Formula & Space group & Case & Functional & Remark & Result \\
\hline
amorphous HfO₂ slab with an areal density of 6.7 OH per nm² & - & etch step HBr(g) → Br (held as an anion, near the surface but with no covalent bond to it) + H (on 1 O) (HBr splitting its H-Br bond, starting over Hf and O), 1.19 nm² slab cell & ωB97M-V//r2SCAN+rVV10 & not checked against measurements; one patch of a glass that a learned potential made & adsorption energy before reaction (negative if bound) -0.33 eV; energy of reaction, separated reactants to product -1.20 eV \\
zinc-blende Si₀.₅Ge₀.₅ & - & Hᵢ diffusion, an ordered alloy, path: the lowest for long-range travel, charge +1 & hybrid DFT (HSE06) & not checked against measurements & migration energy 0.65 eV; migration volume (positive if pressure raises the barrier) -5.6 Å³; strain derivative of the migration barrier for biaxial strain in the (001) plane (tensile positive), minimum over orientations 32 meV/%; biaxial strain sensitivity of the activation energy for migration, (001) plane, tension positive, signed maximum over orientations 41 meV/%; min. dE_m/dε over orientations (uniaxial stress ∥ [110], tensile ε > 0) 3 meV/%; max. dE_m/dε over orientations (uniaxial stress ∥ [110], tensile ε > 0) 28 meV/% \\
amorphous TiO2 with 4.1 OH per nm² & - & reaction RuCp2 → Ru(C5H5)* + C5H5* (RuCp2 = bis(cyclopentadienyl)ruthenium), 1.46 nm² cell & optB88-vdW//r2SCAN+rVV10 & r2SCAN+rVV10 missed its lab check on barriers; a higher saddle may lie on the way; one patch of a glass that a learned potential made; the saddle covers only part of the step & activation energy E_a referenced to the adsorbed state 2.30 eV; ΔE‡ relative to the separated reactants 1.10 eV \\
MgO & Fm-3m & P migration by the interstitial mechanism, path: the lowest for long-range travel, charge +3 & DFT (PBEsol) & not checked against measurements & migration energy 1.65 eV \\